Computed values

| compound | space group | case | theory | static k value |
|---|---|---|---|---|
| Tl₂ZrF₆ | P-3m1, no. 164 | at 7.5 GPa | r2SCAN | 15.6 |
| KAuSe2 | P4/mbm | -3% biaxial strain in the (100) plane, other dimensions held | r2SCAN | 9.4 |
| Ca₂Sn₃O₈ | C2/m, no. 12 | +2% uniaxial strain along [010], other dimensions held | r2SCAN | 9.4 |
| Au2Ga2SeS3 | Cm | - | PBEsol | 10.1 |
| Na₂CdCl₄ | Cmmm, no. 65 | - | PBEsol | 5.8 |
| Pb₂HfSnO₆ | R3, no. 146 | - | PBEsol | 13.9 |
| ordered Sc₀.₃₇₅In₀.₃₇₅Al₀.₂₅N | P2/m, no. 10 | - | r2SCAN | 49.6 |
| CdAl4As4S | R3m | - | PBEsol | 11.3 |